Computed values

When FeRh3Al2 (P4/mmm) (+1.5% uniaxial strain along [100]) is calculated with r2SCAN, the softest optical mode frequency at q = 0 (negative if unstable) is 116.5 cm⁻¹.